DFT results

Within r2SCAN+rVV10, wurtzite GaN with Zn on 4.17% of the cation sites and Zr on 4.17% of the cation sites (stress-free, one quasi-random Ga44Zn2Zr2N48 cell) (remark: not checked against measurements) is found to have a kt² of 2.2 %.
Within ωB97X-D3(BJ), gaseous HfF2Cl⁺ (singlet, cation of: chlorodifluorohafnium) is found to have a harmonic vibrational wavenumber (mode 1 of 6, in increasing order) of 107 cm⁻¹, a harmonic vibrational wavenumber (mode 2 of 6, in increasing order) of 140 cm⁻¹, a harmonic vibrational wavenumber (mode 3 of 6, in increasing order) of 175 cm⁻¹, a harmonic vibrational wavenumber (mode 4 of 6, in increasing order) of 457 cm⁻¹, a harmonic vibrational wavenumber (mode 5 of 6, in increasing order) of 724 cm⁻¹ and a harmonic vibrational wavenumber (mode 6 of 6, in increasing order) of 740 cm⁻¹.
W_Ta in TaSi2(10-12) (Si-terminated, site depth 3.3 Å) was studied in rev-vdW-DF2, where its height h of W above the top atoms of the bare surface equals -3.34 Å, its off-site relaxation distance of tungsten equals 0.04 Å, its nearest-neighbor W–Si distance equals 2.57 Å, its net charge on tungsten (Bader partitioning) equals 0.16 e and its maximum displacement of the host atoms equals 0.08 Å.
Within PBE0-D3(BJ)//ωB97X-D3(BJ), the homogeneous gas reaction GeH4 + OH → GeH3 + H2O (abstraction route) is found to have an enthalpy change of the reaction at 298 K of -133.4 kJ/mol.